DFT results

Sc3Pd2PtIn3 in P-62m, no. 189 was studied in DFT (r2SCAN), where its ρλ product along the least favorable axis equals 21.0 ×10⁻¹⁶ Ω m². NpFeRh2 in P4/mmm, no. 123 was studied in DFT (r2SCAN), where its ρλ product along the least favorable axis equals 10.9 ×10⁻¹⁶ Ω m² and its degree of spin polarization of the current equals -3 %. La6Zn2C in P21/c was studied in DFT (r2SCAN), where its ρλ product along the least favorable axis equals 48.0 ×10⁻¹⁶ Ω m² and its degree of spin polarization of the current equals 5 %. Within r2SCAN+rVV10, Y4Bi2AsTe in P2/m is found to have a ρλ product along the least favorable axis of 30.9 ×10⁻¹⁶ Ω m². Within DFT (r2SCAN), Pd2Ag4Au3 in C2/m, no. 12 is found to have a ρλ product along the least favorable axis of 13.6 ×10⁻¹⁶ Ω m². PbAcAg2F8 in P-1, no. 2 was studied in DFT (r2SCAN), where its ρλ product along the least favorable axis equals 204 ×10⁻¹⁶ Ω m² and its degree of spin polarization of the current equals -100 %. ScTiAu4 in P4/mmm, no. 123 was studied in DFT (r2SCAN), where its ρλ product along the least favorable axis equals 132 ×10⁻¹⁶ Ω m². WNi8Ir2 in P-1 was studied in DFT (r2SCAN), where its ρλ product along the least favorable axis equals 19.7 ×10⁻¹⁶ Ω m² and its degree of spin polarization of the current equals -2 %. Y2AgAl in P4/mmm, no. 123 was studied in DFT (r2SCAN), where its ρλ product along the least favorable axis equals 20.4 ×10⁻¹⁶ Ω m². Sr2Cu2Au in C2/m was studied in DFT (r2SCAN), where its ρλ product along the least favorable axis equals 27.0 ×10⁻¹⁶ Ω m². Ti3Ru2Ag in P4/mmm, no. 123 was studied in DFT (r2SCAN), where its ρλ product along the least favorable axis equals 18.9 ×10⁻¹⁶ Ω m². Within DFT (r2SCAN), Ca2Ir2ZnGa3 in Cm, no. 8 is found to have a ρλ product along the least favorable axis of 57.7 ×10⁻¹⁶ Ω m². Within DFT (r2SCAN), Sc4Ru2PtIn in R-3m, no. 166 is found to have a ρλ product along the least favorable axis of 24.3 ×10⁻¹⁶ Ω m². Within DFT (r2SCAN), Pt7InSb2 in I4/mmm is found to have a ρλ product along the least favorable axis of 17.9 ×10⁻¹⁶ Ω m². Hf2CoGe2 in C2/m, no. 12 was studied in DFT (r2SCAN), where its ρλ product along the least favorable axis equals 32.3 ×10⁻¹⁶ Ω m². Pd2Pt2SeS3 in P-4m2 was studied in DFT (r2SCAN), where its ρλ product along the least favorable axis equals 840 ×10⁻¹⁶ Ω m². YZrAu4Zn2 in P4/mmm, no. 123 was studied in DFT (r2SCAN), where its ρλ product along the least favorable axis equals 11.7 ×10⁻¹⁶ Ω m². Ba2InBi2 in P4/mbm, no. 127 was studied in r2SCAN+rVV10, where its ρλ product along the least favorable axis equals 63.0 ×10⁻¹⁶ Ω m². Within r2SCAN+rVV10, Y6CN2 in C2/m, no. 12 is found to have a ρλ product along the least favorable axis of 62.9 ×10⁻¹⁶ Ω m². ZrNi2B2 in Cmc21, no. 36 was studied in DFT (r2SCAN), where its ρλ product along the least favorable axis equals 14.9 ×10⁻¹⁶ Ω m². Within DFT (r2SCAN), GdCu2Si2 in I4/mmm, no. 139 is found to have a ρλ product along the least favorable axis of 17.9 ×10⁻¹⁶ Ω m². VZn2Al8 in C2/m, no. 12 was studied in DFT (r2SCAN), where its ρλ product along the least favorable axis equals 20.1 ×10⁻¹⁶ Ω m². ZrTi2Ni2Pd2As4 in Pm, no. 6 was studied in DFT (r2SCAN), where its ρλ product along the least favorable axis equals 144 ×10⁻¹⁶ Ω m². SnSb3Se6 in P21/m, no. 11 was studied in r2SCAN+rVV10, where its ρλ product along the least favorable axis equals 173 ×10⁻¹⁶ Ω m².